Simulation summary

When Zr2N2O (P1) (-3% uniaxial strain along [001]) is calculated with PBEsol, the mean electron mass is 0.88 m_e.
We ran r2SCAN on BaCaHf2O6 (P4/mmm) and found that its energy of formation is -3.56 eV/atom.
When La2ScAlO6 (R-3) is calculated with WC, the calculated band gap is 4.48 eV.
When fcc In is calculated with LDA (VWN), the density of states within about 0.2 eV of the Fermi level is 0.432 states/eV per atom and the mean Fermi velocity is 14.42 10⁵ m/s.